Compound	Space group	Method	Result
monoclinic VTiGeSi3	C2, no. 5	PBEsol	longitudinal speed of sound in a polycrystal 7.899 km/s; transverse speed of sound in a polycrystal 4.883 km/s; elastic Debye temperature 673.1 K
tetragonal Sn2CaS3	I4/mmm, no. 139	r2SCAN	reflectance at 589 nm 44.27 %; refractive index at 589 nm 4.009; extinction coefficient at 589 nm 1.920; refractive index at 193 nm 1.546; extinction coefficient at 193 nm 2.025
rhombohedral Hg6BeSe5Te2	R3m, no. 160	HSE06	volume 29.2 Å³/atom
hexagonal In2CoZr6	P-62m, no. 189	HSE06	formation energy -0.24 eV/atom